First-principles data

interstitial H in amorphous In-Si oxide (In:Si = 5:1), 155-atom sample no. 4, Fermi level at the conduction band minimum, against ½H2 | HISS (remark: a learned potential made the glass; not checked against measurements) | formation energy at the most stable site (charge +1) -0.91 eV | formation energy at the most stable site (charge -1, counting only the hydride at -1) 0.38 eV
interstitial H in amorphous In-Ga-Sn-Zn oxide (In:Ga:Sn:Zn = 2:1:1:2), 145-atom sample no. 5, Fermi level at the conduction band minimum, against ½H2 | HSE06 (relaxed in HSE06) (remark: a learned potential made the glass; not checked against measurements) | formation energy at the most stable site (charge +1) -1.33 eV | formation energy at the most stable site (charge -1, counting only the hydride at -1) 0.84 eV | formation energy at the most stable site (charge -1, as a hydroxyl beside two trapped electrons) -0.26 eV
interstitial H in a non-crystalline In-Sn-Zn mixed oxide (In:Sn:Zn = 4:1:1 by moles of metal), 150-atom model no. 3, E<sub>F</sub> = E<sub>CBM</sub>, chemical potential from ½H<sub>2</sub> | HISS (remark: a learned potential made the glass; not checked against measurements) | formation energy at the most stable site (charge +1) -1.74 eV | formation energy at the most stable site (charge -1, counting only the hydride at -1) 0.45 eV
H interstitial in an amorphous In-Si mixed oxide (In:Si = 14:1 by moles of metal), 152-atom model no. 3, E<sub>F</sub> = E<sub>CBM</sub>, chemical potential from ½H<sub>2</sub> | HISS (remark: a learned potential made the glass; not checked against measurements) | formation energy at the most stable site (charge +1) -1.32 eV | formation energy at the most stable site (charge -1, counting only the hydride at -1) 0.11 eV
interstitial H in amorphous Ga-Zn oxide (Ga:Zn = 1:1), 162-atom sample no. 7, Fermi level at the conduction band minimum, against ½H2 | HISS (remark: a learned potential made the glass; not checked against measurements) | formation energy at the most stable site (charge +1) -0.07 eV
interstitial H in a non-crystalline In-Sn-Zn mixed oxide (In:Sn:Zn = 1:1:1 by moles of metal), 150-atom model no. 2, E<sub>F</sub> = E<sub>CBM</sub>, chemical potential from ½H<sub>2</sub> | r2SCAN (remark: a learned potential made the glass; not checked against measurements) | formation energy at the most stable site (charge +1) -1.73 eV | formation energy at the most stable site (charge -1, counting only the hydride at -1) 1.01 eV | formation energy at the most stable site (charge -1, as a hydroxyl beside two trapped electrons) 0.02 eV
interstitial H in a non-crystalline In-Ga-Zn mixed oxide (In:Ga:Zn = 3:2:1 by moles of metal), 174-atom model no. 8, E<sub>F</sub> = E<sub>CBM</sub>, chemical potential from ½H<sub>2</sub> | HSE06 (relaxed in HSE06) (remark: a learned potential made the glass; not checked against measurements; includes a lasting rearrangement of the glass) | formation energy at the most stable site (charge -1, as a hydroxyl beside two trapped electrons) -0.01 eV